First-principles data

Formula; Case; Method; Remark; Result
adsorbed O2 on the Al-terminated γ-TiAl(110) surface; -; rev-vdW-DF2; "a stray imaginary mode, so a lower structure may lie near; some starts fell apart, so it may be short-lived"; "shortest bond from adsorbate O to surface Al 1.81 Å; O-O bond length within the adsorbate 1.47 Å"
BuOH adsorbed on amorphous Al2O3 with 7.2 OH per nm²; coverage 0.90 per nm², intact; r2SCAN+rVV10; "one small patch, and a learned potential made the glass; the surface is metastable, as it has a lower form"; "shortest bond from adsorbate O to surface Al 1.99 Å; largest change in C-O bond length on adsorption 0.031 Å"
CF3C(O)CC(CF3)O adsorbed on Al-terminated θ-CuAl2(001); -; rev-vdW-DF2; -; "shortest bond from adsorbate O to surface Al 1.80 Å; shortest bond from adsorbate C to surface Al 2.00 Å; longest O-C bond length within the adsorbate 1.52 Å; longest C-C bond length within the adsorbate 1.52 Å; longest C-F bond length within the adsorbate 1.39 Å"
Hacac adsorbed on Al/Ir-terminated IrAl(110); Hacac: acetylacetone (enol); rev-vdW-DF2; -; "shortest bond from adsorbate O to surface Al 1.86 Å; shortest bond from adsorbate C to surface Ir 2.16 Å; longest C-C bond length within the adsorbate 1.52 Å; longest C-O bond length within the adsorbate 1.52 Å"
CO2 surface species on an Al3Ta(110) slab with aluminum termination; -; rev-vdW-DF2; -; "shortest bond from adsorbate O to surface Al 1.86 Å; shortest bond from adsorbate C to surface Ta 2.33 Å; shortest bond from adsorbate C to surface Al 2.42 Å; O-C bond length within the adsorbate 1.31 Å"
OSiO on Al/Rh-terminated RhAl(110); -; rev-vdW-DF2; -; "shortest bond from adsorbate O to surface Al 1.86 Å; shortest bond from adsorbate Si to surface Rh 2.27 Å; shortest bond from adsorbate Si to surface Al 2.59 Å; O-Si bond length within the adsorbate 1.61 Å"
HCOOH on an initially clean (10-10) surface of AlN; molecular adsorbate, areal density 1.08 nm⁻²; r2SCAN+rVV10; at best metastable, as a reacted form is lower in r2SCAN+rVV10; "shortest bond from adsorbate O to surface Al 1.76 Å; shortest bond from adsorbate C to surface N 1.50 Å; shortest hydrogen bond (O-H···N, from the adsorbate's H to the acceptor) 2.11 Å; largest change in C-O bond length on adsorption 0.205 Å; largest change in O-H bond length on adsorption 0.009 Å; largest change in C-H bond length on adsorption 0.000 Å"
CO2 adsorbed on Al/Ni-terminated NiAl(110); -; rev-vdW-DF2; -; "shortest bond from adsorbate O to surface Al 1.90 Å; shortest bond from adsorbate C to surface Ni 1.90 Å; shortest bond from adsorbate C to surface Al 2.42 Å; O-C bond length within the adsorbate 1.30 Å"
PO on Al/Sc-terminated Al3Sc(111); -; rev-vdW-DF2; -; "shortest bond from adsorbate O to surface Al 1.90 Å; shortest bond from adsorbate O to surface Sc 2.11 Å; shortest bond from adsorbate P to surface Al 2.35 Å; shortest bond from adsorbate P to surface Sc 2.66 Å; O-P bond length within the adsorbate 1.76 Å"
CH3CH(CH3)O surface species on an Al3Ti(110) slab with aluminum termination; -; rev-vdW-DF2; -; "shortest bond from adsorbate O to surface Al 1.90 Å; C-C bond length within the adsorbate 1.52 Å; C-O bond length within the adsorbate 1.47 Å"
COOH adsorbed on Al-terminated RuAl(100); -; rev-vdW-DF2; -; "shortest bond from adsorbate O to surface Al 1.95 Å; shortest bond from adsorbate C to surface Al 2.08 Å; longest O-C bond length within the adsorbate 1.34 Å; O-H bond length within the adsorbate 0.99 Å"